First-principles data

## PtAl$_{2}$ in Fm$\bar{3}$m, no. 225, interstitial F, ground-state interstitial configuration, 2 Al nearest neighbours of F, Pt host atoms displaced from ideal positions
r2SCAN results
shortest F-Al interatomic distance: 1.88 angstrom
d(F–V_Pt) with the vacancy at the nearest ideal Pt site: 1.15 angstrom